Simulation summary

Q: What does r2SCAN+U give for V2Si4O11 (P-1) (remark: the magnetic order is undecided)?
A: The net magnetic moment is 0.0 μB/atom.

Q: What does r²SCAN give for the (11-1) Mo2Pd3 surface (C2/m)?
A: The surface energy is 2.0 J/m2.

Q: What does r²SCAN give for the (001) Sm3WO7 surface (C222_1)?
A: The surface energy is 1.3 J/m2.

Q: What does r2SCAN+rVV10 give for a neutral missing zinc atom in CdZn3S4 (P-43m)?
A: The change of the net moment by a vacancy is 1.46 μB.

Q: What does the study of adsorption in HSE06+D4 (starting from r2SCAN's structures) give for the (012) Ti3Nb2MoB4 surface (P2/m)?
A: The adsorption energy of CO by HSE06+D4 is -3.252 eV.

Q: What does r2SCAN+rVV10 give for the (110) Ce5Zr3O16 surface (C222)?
A: The surface energy is 1.5 J/m2.

Task: estimate the r2SCAN+rVV10 result for SrMg6Zn3 (P2_1/m).
Answer: bulk modulus 42 GPa

Q: What does the study of a defect (r2SCAN, against HSE06's band edges) give for sodium in an interstitial position in BaSn3O4 (P-62c)?
A: The defect's formation energy in mid-gap, under the growth that favours it is 1.82 eV and the interstitial's formation energy in mid-gap, from its element is 0.25 eV.